Relaxed structures from a DFT study of these cases:
- solid Ir(C8H13O3)3 (C8H13O3 has SMILES CC([O-])=CC(=O)OC(C)(C)C); molecular crystal, hypothetical packing copied from the Fe analogue
- gaseous Ir(C8H13O3)3 (C8H13O3 has SMILES CC([O-])=CC(=O)OC(C)(C)C); hypothetical packing copied from the Fe analogue

They can include metastable forms, forms that only their symmetry keeps from distorting, and reference structures, such as a clean host or a free molecule. Many lattices were held, and may come from another functional.

The crystal (Ir(C8H13O3)3), relaxed in rev-vdW-DF2 with the lattice free:
{"group": "P2_1/c", "cell": {"a": 9.463, "b": 16.114, "c": 18.249, "beta": 108.96}, "sites": [["C", "4e", 0.0185, 0.6267, 0.0056], ["C", "4e", 0.0331, 0.5575, 0.4103], ["C", "4e", 0.0442, 0.6807, 0.6996], ["C", "4e", 0.0628, 0.0851, 0.1625], ["C", "4e", 0.0629, 0.1473, 0.7697], ["C", "4e", 0.0938, 0.1876, 0.5235], ["C", "4e", 0.1441, 0.6137, 0.9828], ["C", "4e", 0.1477, 0.6025, 0.4625], ["C", "4e", 0.1607, 0.7346, 0.737], ["C", "4e", 0.1716, 0.0689, 0.3376], ["C", "4e", 0.2463, 0.5618, 0.5354], ["C", "4e", 0.2487, 0.0172, 0.7181], ["C", "4e", 0.2571, 0.5496, 0.0252], ["C", "4e", 0.26, 0.0464, 0.2838], ["C", "4e", 0.2644, 0.7359, 0.1947], ["C", "4e", 0.2888, 0.0588, 0.7975], ["C", "4e", 0.3045, 0.1713, 0.0086], ["C", "4e", 0.3416, 0.5355, 0.8095], ["C", "4e", 0.3441, 0.2374, 0.5264], ["C", "4e", 0.3531, 0.5061, 0.3606], ["C", "4e", 0.3698, 0.1139, 0.2782], ["C", "4e", 0.3961, 0.1317, 0.8065], ["C", "4e", 0.4175, 0.2214, 0.6129], ["C", "4e", 0.4442, 0.2063, 0.4816], ["H", "4e", 0.0045, 0.5863, 0.0507], ["H", "4e", 0.0216, 0.0075, 0.9238], ["H", "4e", 0.036, 0.6599, 0.6415], ["H", "4e", 0.0931, 0.0184, 0.3375], ["H", "4e", 0.1105, 0.1277, 0.3215], ["H", "4e", 0.1612, 0.5299, 0.2122], ["H", "4e", 0.2038, 0.0037, 0.5433], ["H", "4e", 0.2104, 0.0617, 0.6703], ["H", "4e", 0.2219, 0.0045, 0.0373], ["H", "4e", 0.2303, 0.7418, 0.6346], ["H", "4e", 0.2316, 0.5921, 0.5866], ["H", "4e", 0.2347, 0.1478, 0.0417], ["H", "4e", 0.2454, 0.1621, 0.9463], ["H", "4e", 0.249, 0.0756, 0.397], ["H", "4e", 0.2647, 0.5845, 0.8149], ["H", "4e", 0.2661, 0.6676, 0.1945], ["H", "4e", 0.2786, 0.5601, 0.3526], ["H", "4e", 0.3167, 0.1751, 0.266], ["H", "4e", 0.3215, 0.5282, 0.9884], ["H", "4e", 0.3357, 0.5781, 0.0777], ["H", "4e", 0.3489, 0.5149, 0.2141], ["H", "4e", 0.3513, 0.1782, 0.7609], ["H", "4e", 0.3545, 0.2499, 0.1473], ["H", "4e", 0.3641, 0.5702, 0.5393], ["H", "4e", 0.3703, 0.0205, 0.9185], ["H", "4e", 0.3793, 0.7432, 0.7257], ["H", "4e", 0.3879, 0.2136, 0.4189], ["H", "4e", 0.397, 0.5558, 0.768], ["H", "4e", 0.4093, 0.1352, 0.0246], ["H", "4e", 0.4172, 0.0985, 0.232], ["H", "4e", 0.4183, 0.1611, 0.8636], ["H", "4e", 0.4263, 0.1542, 0.6245], ["H", "4e", 0.4277, 0.5272, 0.8665], ["H", "4e", 0.45, 0.7413, 0.001], ["H", "4e", 0.4618, 0.5275, 0.3577], ["H", "4e", 0.4624, 0.1171, 0.3334], ["H", "4e", 0.4683, 0.747, 0.869], ["H", "4e", 0.4715, 0.1403, 0.4943], ["H", "4e", 0.4966, 0.6091, 0.6971], ["Ir", "4e", 0.0554, 0.7477, 0.8704], ["O", "4e", 0.0699, 0.158, 0.1913], ["O", "4e", 0.0823, 0.1673, 0.7058], ["O", "4e", 0.0965, 0.244, 0.5731], ["O", "4e", 0.1531, 0.0888, 0.814], ["O", "4e", 0.1557, 0.0267, 0.2049], ["O", "4e", 0.1792, 0.6519, 0.9283], ["O", "4e", 0.1848, 0.6793, 0.4556], ["O", "4e", 0.195, 0.7367, 0.3074], ["O", "4e", 0.2078, 0.1844, 0.4947]]}

A free molecule (24 C, 39 H, 1 Ir and 9 O atoms), relaxed in rev-vdW-DF2:
73
pbc="F F F"
H 3.194 0.987 3.131
H 1.792 -2.603 -3.316
H -1.715 3.858 -1.775
H 4.453 3.446 1.076
H 4.061 3.098 2.791
H 2.996 4.146 1.801
H 4.629 -0.652 -3.319
H 4.084 -2.357 -3.412
H 4.786 -1.7 -1.9
H 1.038 4.144 -3.823
H -0.745 4.333 -3.814
H 0.022 2.906 -4.579
H -0.504 -1.586 3.442
H -0.659 -3.228 2.765
H -0.429 -1.835 1.671
H 1.663 -2.852 0.626
H 1.536 -4.309 1.653
H 3.028 -3.333 1.677
H 2.798 -3.222 4.199
H 1.252 -4.116 4.156
H 1.334 -2.508 4.931
H -2.199 0.012 -2.541
H -3.671 -0.848 -3.076
H -2.273 -0.717 -4.173
H -1.843 -3.272 -0.719
H -3.41 -2.45 -0.934
H -1.961 -1.499 -0.501
H -3.712 -3.366 -3.267
H -2.204 -4.293 -3.015
H -2.373 -3.236 -4.443
H -4.609 3.045 1.368
H -3.587 4.289 2.14
H -4.201 2.916 3.104
H -0.559 2.089 2.572
H -1.187 3.754 2.754
H -1.815 2.448 3.791
H -3.647 0.748 0.87
H -3.36 0.585 2.622
H -2.02 0.311 1.473
O 2.054 -1.16 2.865
O -0.591 -2.3 -2.851
O -2.216 2.944 0.438
O 1.333 -0.52 0.825
O -0.108 -0.509 -1.567
O -0.434 1.57 0.268
O 2.34 2.218 0.138
O 2.84 0.029 -1.532
O 1.016 2.001 -2.319
C 1.997 -0.238 1.878
C 0.315 -1.452 -2.317
C -1.151 2.487 -0.258
C 2.702 0.954 2.161
C 1.654 -1.739 -2.669
C -0.976 3.102 -1.518
C 2.838 2.063 1.325
C 2.79 -1.025 -2.287
C 0.043 2.85 -2.437
C 3.638 3.252 1.79
C 4.146 -1.473 -2.767
C 0.078 3.612 -3.736
C -0.152 -2.258 2.644
C 1.931 -3.282 1.599
C 1.708 -3.118 4.095
C -2.571 -0.842 -3.12
C -2.323 -2.352 -1.087
C -2.618 -3.34 -3.376
C -3.82 3.215 2.116
C -1.455 2.687 2.777
C -2.912 0.917 1.672
C 1.359 -2.467 2.759
C -2.044 -2.171 -2.579
C -2.573 2.405 1.773
Ir 1.18 0.809 -0.707

A free molecule (24 C, 39 H, 1 Ir and 9 O atoms), relaxed in rev-vdW-DF2:
73
pbc="F F F"
H 2.353 -3.635 -1.501
H -3.435 -1.359 2.713
H -1.647 2.384 -3.55
H -0.076 -4.252 -3.855
H 1.702 -4.222 -3.635
H 0.864 -2.903 -4.512
H -4.156 -3.923 0.538
H -4.013 -3.551 2.286
H -2.732 -4.473 1.437
H -4.201 0.11 -3.909
H -3.863 1.87 -3.94
H -4.677 1.117 -2.532
H 3.568 -0.313 1.31
H 3.053 -0.184 3.012
H 1.839 -0.071 1.706
H 0.475 -2.01 2.645
H 1.605 -2.216 4.012
H 1.266 -3.588 2.928
H 3.77 -3.836 2.618
H 4.095 -2.398 3.628
H 4.725 -2.479 1.958
H -0.106 1.605 3.458
H -0.052 3.258 2.794
H 0.01 1.856 1.69
H -3.638 2.862 3.789
H -2.206 3.922 3.929
H -2.206 2.311 4.702
H -2.198 4.095 1.409
H -3.565 2.961 1.257
H -2.036 2.639 0.386
H 2.047 4.536 -2.746
H 2.524 3.514 -4.13
H 3.673 3.795 -2.791
H 2.488 0.257 -2.236
H 2.687 1 -3.851
H 3.905 1.288 -2.583
H 1.512 3.464 -0.506
H 3.181 2.837 -0.509
H 1.812 1.717 -0.258
O 2.47 -2.663 0.741
O -2.51 0.902 2.574
O 0.672 2.366 -2.773
O 0.571 -1.512 0.336
O -1.478 0.357 0.642
O 0.242 0.52 -1.548
O -0.485 -2.106 -2.405
O -2.076 -2.475 -0.136
O -2.603 -0.358 -1.884
C 1.451 -2.336 -0.085
C -2.232 -0.003 1.609
C -0.189 1.412 -2.354
C 1.505 -2.97 -1.348
C -2.83 -1.267 1.812
C -1.494 1.54 -2.88
C 0.585 -2.839 -2.388
C -2.737 -2.38 0.976
C -2.579 0.696 -2.641
C 0.795 -3.606 -3.668
C -3.458 -3.651 1.345
C -3.903 0.979 -3.302
C 2.765 -0.567 2.02
C 1.403 -2.497 2.967
C 3.877 -2.741 2.606
C -0.43 2.239 2.618
C -2.539 2.879 3.821
C -2.468 3.031 1.315
C 2.614 3.641 -3.042
C 2.829 1.153 -2.77
C 2.143 2.611 -0.8
C 2.594 -2.084 2.101
C -1.957 2.278 2.544
C 2.083 2.407 -2.315
Ir -0.985 -0.942 -0.844
